Ta4Ru5Zn (P4/mmm, tetragonal)
functional: PET-OMat-S (machine-learned potential)
lowest optical phonon frequency at Γ (imaginary shown as negative): 47.99 1/cm

MgZnSc4Se8 (F-43m, cubic)
functional: PET-MAD-S 1.6 (machine-learned potential)
B_0: 62 GPa

Co5Ni2Ge4 (P3m1, trigonal), platinum substituting for cobalt (PtCo) (next to 7 Co, 6 Ge and 1 Ni), substituted fraction x = 1/15
functional: optPBE-vdW
N(E) within ~0.4 eV of E_F: 0.870 states/eV per atom
spin polarization P close to the Fermi level: -29.38 %
largest local spin magnetic moment μ_spin: 1.341 μB

Ba2CaIn2Sb4 (C2/m, monoclinic)
functional: DFT (PBEsol)
N(E) within ~0.2 eV of E_F: 0.210 states/eV per atom

Hf4CuZn3 (P4/mmm, tetragonal)
functional: HSEsol
N(E) within ~0.4 eV of E_F: 0.544 states/eV per atom

MgPdGa (P-62m, hexagonal)
functional: vdW-DF-cx
N(E) within ~0.2 eV of E_F: 0.342 states/eV per atom

LaRuIn (P-62m, hexagonal), (10-10) face, d_slab = 6.4 Å
functional: hybrid DFT (HSE06)
remark: doubtful: it includes the strain energy of another functional's geometry
specific surface energy: 0.90 J/m²

CaScSe2 (R-3m, rhombohedral), (11-20) face, d_slab = 5.9 Å
functional: PET-MAD-S 1.6 (machine-learned potential)
specific surface energy: 0.89 J/m²

BaPt2As (I-42d), (110) surface, 5.5 Å film
functional: DFT (PBEsol)
N(E) within ~0.2 eV of E_F: 0.419 states/eV per atom

SnSi3C (R3m, rhombohedral), (11-20) face, d_slab = 7.4 Å
functional: r2SCAN+SOC
theoretical bandgap energy: 0.00 eV

FeCo3Ni4 (R3m, rhombohedral)
functional: DFT (PBEsol)
formation energy per atom: 0.02 eV per atom

RaSr2S3 (P-3m1), neutral Ra vacancy, 24-atom cell, from the pure elements
functional: DFT (PBEsol)
ΔE_f: 6.76 eV

FeNiTe, sheet
functional: DFT (PBEsol)
N(E) within ~0.4 eV of E_F: 0.732 states/eV per atom
spin polarization P close to the Fermi level: -16.83 %
largest local spin magnetic moment μ_spin: 2.375 μB

MgPbSSe (P-6m2), (11-20) surface, 6.0 Å film
functional: HISS
theoretical minimum vertical band gap: 1.324 eV

Rh3Al (P4/mbm, tetragonal), neutral aluminum antisite on the rhodium site (AlRh) (12-fold site), supercell size: 32 atoms
functional: DFT (PBEsol)
N(E) within ~0.4 eV of E_F: 0.802 states/eV per atom

TaVFe4 (F-43m), neutral Ta-on-V antisite, 24-atom cell
functional: r2SCAN+rVV10
N(E) within ~0.4 eV of E_F: 0.756 states/eV per atom
spin polarization P close to the Fermi level: 30.21 %
total spin moment m_s of the cell: 35.68 μB
largest local spin magnetic moment μ_spin: 2.319 μB

Zr4MoIn3 (P4/mmm, tetragonal), neutral zirconium antisite on the molybdenum site (ZrMo), supercell size: 32 atoms
functional: DFT (PBEsol)
N(E) within ~0.4 eV of E_F: 0.699 states/eV per atom

Ba2MgS2I2 (I4/mmm, tetragonal), (100) face, d_slab = 12.4 Å
functional: r2SCAN+rVV10+SOC
conduction band minimum below the vacuum level: 2.25 eV

Ti4AlCN2 (P63/mmc, hexagonal)
functional: hybrid DFT (HSE06)
N(E) within ~0.4 eV of E_F: 0.292 states/eV per atom

LiTbSe2 (R-3m, rhombohedral), (10-10) face, d_slab = 3.5 Å
functional: DFT (PBEsol)
work function φ: 4.87 eV

K3Cl2I (P-3m1), (11-20) surface, 4.6 Å film
functional: N12-SX
theoretical minimum vertical band gap: 4.709 eV

RbAu2AsS4 (I222, orthorhombic)
functional: GAM
remark: without LO-TO splitting
top zone-centre optical mode: 394 1/cm

AgCu (R-3m), Ni substituting for Cu (site 2 of 3), 20% Ni
functional: DFT (r2SCAN)
N(E) within ~0.4 eV of E_F: 0.412 states/eV per atom
spin polarization P close to the Fermi level: -26.47 %
total spin moment m_s of the cell: 0.466 μB
largest local spin magnetic moment μ_spin: 0.519 μB

YSc2S3 (P-3m1, trigonal), (11-20) face, d_slab = 3.7 Å
functional: HSE12s
theoretical bandgap energy: 0.00 eV

Ta2W2MoS10, sheet
functional: hybrid DFT (HSE06)
theoretical largest spacing between adjacent energy levels near the Fermi level: 1.435 eV
theoretical energy gap between occupied and unoccupied states: 0.547 eV

In2TiO5 (indium titanate) (Cmcm, orthorhombic), neutral titanium-site vacancy (VTi), supercell size: 32 atoms
functional: hybrid DFT (HSE06)
average outward relaxation of the first-neighbor shell around the defect: -0.010 Å
largest host-atom relaxation distance: 0.763 Å

mitrofanovite Pt3Te4 (R-3m, rhombohedral)
functional: v2-sregTM
N(E) within ~0.4 eV of E_F: 0.347 states/eV per atom

ZnAl2O4 spinel (Fd-3m), As substituting for Al, 1 in 16
functional: DFT (r2SCAN)
unit cell dimension a: 8.127 Å
mean distance between the dopant and its 6 nearest neighbours: 2.115 Å
change in average atomic volume: 1.804 %

KO (dipotassium peroxide) (Cmce, orthorhombic)
functional: DFT-LDA
remark: doubtful: it includes the strain energy of another functional's geometry
formation energy per atom: -1.28 eV per atom
experimental value: formation enthalpy = -494.1 kJ/mol for K2O2 (298.15 K)

K4Na2PBi (Amm2, orthorhombic)
functional: DFT (PBEsol)
atomic volume: 34.2 Å3/atom

L12 AuCu3 (Pm-3m, cubic), iron substituting for copper (FeCu), substituted fraction x = 1/24
functional: HISS
N(E) within ~0.4 eV of E_F: 0.231 states/eV per atom
spin polarization P close to the Fermi level: -3.65 %
total spin moment m_s of the cell: 3.723 μB
largest local spin magnetic moment μ_spin: 3.682 μB

LaPdP (P63/mmc, hexagonal)
functional: DFT (PBEsol)
atomic volume: 20.4 Å3/atom